Calculated properties

Experimentally, ZnS (F-43m) has a hole mass of 0.59 m_e (zincblende, 300 K). According to DFT (PBE), zinc-blende ZnS in F-43m, cubic has a m_h* (harmonic average over directions) of 0.373 m0.